GAM run on LiScTe2 [P-3m1] finished: theoretical band gap = 0.63 eV
HSE06 run on zinc-blende BeTe finished: theoretical band gap = 2.67 eV [experiment: band gap = 2.8 eV (zinc blende, 300 K, indirect, optical reflection)]
HSE12s run on monoclinic SiSeS [P2/m] finished: theoretical band gap = 1.23 eV
rVV10 run on rhombohedral Ti₃S₃Se₂Te [R3], at 0.5 GPa finished: theoretical band gap = 0.00 eV
HSE06 run on orthorhombic ZrMoN₂ [Pmmn], at the lattice parameters of ZrTiN₂ finished: theoretical band gap = 0.00 eV
HISS run on hexagonal YTi₂Al₆ [P6/mmm], at the lattice parameters of YSc₂Al₆ finished: theoretical band gap = 0.00 eV
LAK run on orthorhombic TaRuIrCu [Pmmm] finished: theoretical band gap = 0.00 eV
DD-r²SCANH run on trigonal Mg₂Cd₂SSe₃ [P3m1], (11-20) plane strained biaxially by +2%, remaining dimensions unchanged finished: theoretical band gap = 2.75 eV
PBEsol run on orthorhombic BiGaAlAs₃ [C222₁] finished: theoretical band gap = 0.00 eV
LDA run on triclinic CuAgCdGeS₂Te₂ [P1] (remark: doubtful: the gap is so narrow that the bands may be crossed or inverted) finished: theoretical band gap = 0.03 eV
HISS run on tetragonal Na₂GaF₅ [P4/mmm] finished: theoretical band gap = 8.64 eV
r2SCAN run on trigonal SrBi₂O₆ [P-31m] finished: theoretical band gap = 1.77 eV [experiment: optical gap = 1.93 eV (diffuse reflectance)]
rev-vdW-DF2 run on TaNbCu3Al3 [P4mm], -1.5% biaxial strain in the (001) plane finished: theoretical band gap = 0.00 eV
PBEsol run on cubic V₆SnGe [Pm-3] finished: theoretical band gap = 0.00 eV
PBEsol run on rhombohedral KLa₂FeO₆ [R-3] finished: theoretical band gap = 0.75 eV
HSE06+D3(BJ) run on trigonal Ti₂Sn₃S₇Se₃ [P3m1], uniaxial ε_[11-20] = +1.5%, ε_⊥ = 0 finished: theoretical band gap = 0.74 eV
rMS-RPBEl run on NiAs-type SnCu finished: theoretical band gap = 0.00 eV
TASK run on tetragonal YScIn₂N₄ [P4mm] finished: theoretical band gap = 1.48 eV
LDA run on orthorhombic Cr₄N [Cmmm] finished: theoretical band gap = 0.00 eV
B1WC run on trigonal GaAlBP₃ [P3m1], at 4 GPa finished: theoretical band gap = 1.63 eV
HISS run on Cs3Rb2AuSb2 [R-3m] finished: theoretical band gap = 1.77 eV
HSE06 run on tetragonal Sr₂MnSnO₆ [I4/m], (001) biaxial strain, ε = -2.4% finished: theoretical band gap = 2.45 eV
HSE06 run on Na2InScS4 [P-3m1] finished: theoretical band gap = 2.84 eV
LDA run on tetragonal Tl₂SBr₂Cl₄ [I4/mmm] finished: theoretical band gap = 1.33 eV
MS-PBEl run on orthorhombic Zn₆SeSTe₄ [I222] finished: theoretical band gap = 0.50 eV
HSEsol run on wurtzite CdSe, (10-10) biaxial strain, ε = +2% finished: theoretical band gap = 1.32 eV [experiment: unstrained CdSe (P63mc): band gap = 1.7 eV (bulk)]
M11 run on tetragonal AlSb₂O₄Br [P4/mmm] finished: theoretical band gap = 7.24 eV
HSE06 run on rhombohedral RbCa₂BO₃Br₂ [R32] finished: theoretical band gap = 5.41 eV
r2SCAN run on rhombohedral silver fulminate (AgNCO) finished: theoretical band gap = 3.32 eV
PBEsol+SOC run on trigonal MgAl₂Ge₂ [P-3m1] finished: theoretical band gap = 0.00 eV
GW (G₀W₀@PBE) run on tetragonal BeZnS₂ [P-4m2], at 3 GPa finished: theoretical band gap = 4.19 eV
PBEsol run on ZrTiMo2N2 [Pm] finished: theoretical band gap = 0.00 eV